Calculated properties

| formula | system | functional | remark | energy to split into adsorbed clusters of 3 and 3 atoms [eV] |
|---|---|---|---|---|
| 6-atom Pd cluster on the unpassivated (001) surface of β-Mo2N-type tetragonal W2N | lowest-lying isomer found, unreacted with the support | RPBE | the same calculation in r2SCAN+rVV10 missed its lab check; rests on an intact structure that is metastable against reacting with the surface; the surface is metastable, as it has a lower form; the flat form isn't level | 0.44 |